Formula; Case; Functional; Remark; Transition level above valence band of orthorhombic Hf0.5Zr0.5O2 (+3/+1) [eV]
an O vacancy with added H near the interface of orthorhombic Hf0.5Zr0.5O2(100) on amorphous SiO2; 1.8 Å into the orthorhombic Hf0.5Zr0.5O2 from interface 1; r2SCAN; "one site in one model; the passivant doesn't stay bonded at the defect; a nearby site is lower; a lower state of another sort isn't counted; includes a wider rearrangement of the stack; its depth differs with its charge; the same calculation in HSE06 missed its lab check"; 2.67